{"compound": "intermetallic Co3Zn", "space_group": "R-3m", "method": "DFT-PBEsol", "density of states within about 0.2 eV of the Fermi level [states/eV per atom]": 1.030, "mean Fermi velocity [10⁵ m/s]": 2.851, "spin polarisation near the Fermi level [%]": -59.97, "largest spin moment on one atom [μB]": 1.629}